{"compound": "CuMgF₆", "space_group": "P312, no. 149", "method": "r2SCAN", "net magnetic moment [μB per atom]": 0.1}
{"compound": "breathing pyrochlore LiGaCr₄S₈", "method": "r2SCAN", "net magnetic moment [μB per atom]": 0.0}
{"compound": "MnPd₃Cu", "space_group": "C2/c, no. 15", "method": "r2SCAN", "net magnetic moment [μB per atom]": 0.0}
{"compound": "CsRe(CN)₃", "space_group": "Fm3̄m, no. 225", "method": "r2SCAN", "net magnetic moment [μB per atom]": 0.0}
{"compound": "K₃NpPu₃Se₈", "space_group": "R3̄m, no. 166", "method": "r2SCAN+rVV10", "net magnetic moment [μB per atom]": 1.2}
{"compound": "Sc5Ga2Si", "space_group": "I4/mcm", "method": "r2SCAN", "net magnetic moment [μB per atom]": 0.1}
{"compound": "Ti₆WZn₅", "space_group": "Cmmm, no. 65", "method": "r2SCAN", "net magnetic moment [μB per atom]": 0.0}
{"compound": "Co₄InS₈", "space_group": "F4̄3m, no. 216", "method": "r2SCAN", "net magnetic moment [μB per atom]": 0.1}
{"compound": "MgTi₂In₃", "space_group": "P4/mmm, no. 123", "method": "r2SCAN", "net magnetic moment [μB per atom]": 0.0}
{"compound": "LiNpSn₂Cl₈", "space_group": "P1̄, no. 2", "method": "r2SCAN+U", "net magnetic moment [μB per atom]": 0.3}
{"compound": "Ni₂Pt", "space_group": "C2/m, no. 12", "method": "r2SCAN", "net magnetic moment [μB per atom]": 0.7}
{"compound": "CuMn₄O₈", "space_group": "C2/m, no. 12", "method": "r2SCAN+U", "net magnetic moment [μB per atom]": 1.0}
{"compound": "Fr₂Pa₂S₅", "space_group": "Cmce, no. 64", "method": "r2SCAN+rVV10", "net magnetic moment [μB per atom]": 0.2}
{"compound": "Rb3ReBr2F6", "space_group": "C2/m", "method": "r2SCAN", "net magnetic moment [μB per atom]": 0.2}
{"compound": "CeRhZn", "space_group": "Pnma", "method": "r2SCAN", "net magnetic moment [μB per atom]": 0.0}
{"compound": "Rb₂Cu₂MnCl₆", "space_group": "C2/m, no. 12", "method": "r2SCAN+U+rVV10", "net magnetic moment [μB per atom]": 0.0}
{"compound": "Co2OF3", "space_group": "C2/m", "method": "r2SCAN+U", "net magnetic moment [μB per atom]": 0.1}
{"compound": "TlFeNpO₆", "space_group": "P3̄1c, no. 163", "method": "r2SCAN", "net magnetic moment [μB per atom]": 0.0}
{"compound": "NaCuPdF₆", "space_group": "P4₂nm, no. 102", "method": "r2SCAN", "net magnetic moment [μB per atom]": 0.0}
{"compound": "LaMnFeO5", "space_group": "Pbam", "method": "r2SCAN+U", "net magnetic moment [μB per atom]": 0.2}
{"compound": "Cr₂RhN", "space_group": "P6̄m2, no. 187", "method": "r2SCAN", "net magnetic moment [μB per atom]": 0.0}
{"compound": "Ca₃Mg₂Zn", "space_group": "Cmcm, no. 63", "method": "r2SCAN", "net magnetic moment [μB per atom]": 0.1}
{"compound": "Zr3Cr2Mn7", "space_group": "R-3m", "method": "r2SCAN", "net magnetic moment [μB per atom]": 0.6}
{"compound": "perovskite potassium vanadium trifluoride", "space_group": "Pm3̄m, no. 221", "method": "r2SCAN+U", "net magnetic moment [μB per atom]": 0.0}
{"compound": "Ca3YbSb3", "space_group": "Cc", "method": "r2SCAN+rVV10", "net magnetic moment [μB per atom]": 0.0}
{"compound": "Y₈Cu₇MgO₂₀", "space_group": "P1, no. 1", "method": "r2SCAN+U", "net magnetic moment [μB per atom]": 0.0}
{"compound": "Ag₂IrF₈", "space_group": "C2/m, no. 12", "method": "r2SCAN+rVV10", "net magnetic moment [μB per atom]": 0.3}
{"compound": "Mg2FeCuGa4", "space_group": "Amm2", "method": "r2SCAN", "net magnetic moment [μB per atom]": 0.0}
{"compound": "NiPt₉Sn₂", "space_group": "P4/mmm, no. 123", "method": "r2SCAN", "net magnetic moment [μB per atom]": 0.2}
{"compound": "C₆H₆N₂O₈U", "space_group": "Pc, no. 7", "method": "r2SCAN+rVV10", "net magnetic moment [μB per atom]": 0.0}
{"compound": "Ti₂TaIr", "space_group": "Ama2, no. 40", "method": "r2SCAN", "net magnetic moment [μB per atom]": 0.0}
{"compound": "CaCuPuS3", "space_group": "Cmcm", "method": "r2SCAN", "net magnetic moment [μB per atom]": 0.8}